Computed values

SevenNet-0 (machine-learned potential) predicts that a free-standing 2D crystal of tin ditelluride (SnTe2) [R-3m, no. 166] (1L) (remark: doubtful: it includes the strain energy of another functional's geometry) has a formation energy per atom of -0.18 eV atom⁻¹.
DFT (PBEsol) predicts that layered perovskite strontium pyroniobate [Cmc21, no. 36] has a formation energy per atom of -3.06 eV atom⁻¹.